First-principles data

- amorphous InGaZnO4 quenched at 270 K/ps, In atom (bonded to 4 O; 3.58 Å from the defect) at an O vacancy (charge 0; the missing O was bonded to 2 In and 2 Zn; nearest metals In at 1.4 Å, Zn at 2.0 Å, Zn at 2.0 Å, Zn at 3.3 Å and Ga at 3.3 Å): HSE06 on r²SCAN geometries (remark: such values missed their lab check, which had only other elements; a learned potential made the glass; the structure isn't a minimum in HSE06; includes a lasting rearrangement of the glass) indium-115 quadrupolar coupling C_Q 150 MHz